DFT results

Task: estimate the r2SCAN shifted to the HSE06 gap result for V₃GaZn₂O₁₁ (#2).
Answer: RI at 589 nm (vibration direction 33° from a) 2.11, refractive index n at 42° from [010] (λ = 589 nm) 2.19 and refractive index n at 49° from [010] (λ = 589 nm) 2.20

Q: What does r2SCAN+U shifted to the HSE06 gap give for Ni₂LiP₃O₁₀ (#11)?
A: The principal index of refraction at λ = 589 nm with vibration direction 12° from c is 1.69, the RI at 589 nm (vibration direction 20° from a) is 1.69 and the n_b(589 nm) is 1.70.

Q: What does r2SCAN+rVV10 shifted to the HSE06 gap give for MnMg₃Te₄ (#31)?
A: The RI at 589 nm (along a) is 2.42, the n_b(589 nm) is 2.41 and the real part of the refractive index for E ∥ c at 589 nm is 2.44.

Q: What does r2SCAN shifted to the HSE06 gap give for Ag₃SbSe₃ (#14)?
A: The principal index of refraction at λ = 589 nm with vibration direction 15° from c is 3.77, the RI at 589 nm (vibration direction 11° from a) is 3.90 and the n_b(589 nm) is 4.05.

Q: What does r2SCAN shifted to the HSE06 gap give for YSeF (#194)?
A: The refractive index at 589 nm (E ⊥ c) is 2.29 and the real part of the refractive index for E ∥ c at 589 nm is 2.42.

Q: What does r2SCAN shifted to the HSE06 gap give for NaSbBr₂F₄ (#84)?
A: The refractive index at 589 nm (E ⊥ c) is 1.68 and the real part of the refractive index for E ∥ c at 589 nm is 1.54.

Q: What does r2SCAN+rVV10 shifted to the HSE06 gap give for ZnCd₄Te₅ (#160)?
A: The refractive index at 589 nm (E ⊥ c) is 2.98 and the real part of the refractive index for E ∥ c at 589 nm is 3.02.

Task: estimate the r2SCAN shifted to the HSE06 gap result for Pt₂MgAgO₆ (#65).
Answer: RI at 589 nm (along a) 2.82, n_b(589 nm) 2.92 and real part of the refractive index for E ∥ c at 589 nm 2.72

Task: estimate the r2SCAN shifted to the HSE06 gap + SOC result for BiRbSeS (#160).
Answer: refractive index at 589 nm (E ⊥ c) 4.10 and real part of the refractive index for E ∥ c at 589 nm 3.19

Q: What does r2SCAN shifted to the HSE06 gap give for V₂Pb₃O₈ (#166)?
A: The refractive index at 589 nm (E ⊥ c) is 2.39 and the real part of the refractive index for E ∥ c at 589 nm is 2.42.

Q: What does r2SCAN+rVV10 shifted to the HSE06 gap give for C₁₅H₁₁N₃O₃ (#9)?
A: The principal index of refraction at λ = 589 nm with vibration direction 40° from c is 1.69, the n_b(589 nm) is 1.87 and the RI at 589 nm (vibration direction 32° from a) is 2.46.

Q: What does r2SCAN shifted to the HSE06 gap give for AcH2F6 (C2/m)?
A: The n_b(589 nm) is 1.44, the principal index of refraction at λ = 589 nm with vibration direction 12° from c is 1.45 and the RI at 589 nm (vibration direction 13° from a) is 1.67.

Task: estimate the r2SCAN+U shifted to the HSE06 gap result for ZnNi2O4 (I41/a).
Answer: refractive index at 589 nm (E ⊥ c) 3.72 and real part of the refractive index for E ∥ c at 589 nm 3.32

Q: What does r2SCAN shifted to the HSE06 gap give for Ca3CrN4 (Pbca)?
A: The RI at 589 nm (along a) is 2.63, the n_b(589 nm) is 2.67 and the real part of the refractive index for E ∥ c at 589 nm is 2.71.

Task: estimate the r2SCAN+U+rVV10 shifted to the HSE06 gap result for Np₂MnCl₈ (#12).
Answer: principal index of refraction at λ = 589 nm with vibration direction 31° from c 1.85, RI at 589 nm (vibration direction 35° from a) 1.92 and n_b(589 nm) 2.02

Q: What does r2SCAN+U+rVV10 shifted to the HSE06 gap give for MnCaNa₂Cl₆ (#146)?
A: The refractive index at 589 nm (E ⊥ c) is 1.71 and the real part of the refractive index for E ∥ c at 589 nm is 1.70.